* orthorhombic Ni7Cd2B7 (space group Cmcm), compare: mixture: RPBE E_g (RPBE) 0.00 eV
* rhombohedral sodium trithiophosphate (space group R3m), compare: structure: RPBE E_g (RPBE) 2.69 eV
* tetragonal Pt5Si2 (space group I4/mcm), compare: mixture: RPBE E_g (RPBE) 0.00 eV
* zinc blende mercury selenide (space group F-43m), compare: structure: RPBE E_g (RPBE) 0.00 eV; vs experiment: band gap = 0.0 eV (zero-gap material)
* orthorhombic BaPaRhIr (space group Pmmn), compare: elements: RPBE E_g (RPBE) 0.00 eV
* orthorhombic Si2(CN2)N2 (space group Aea2), compare: mixture: RPBE E_g (RPBE) 4.45 eV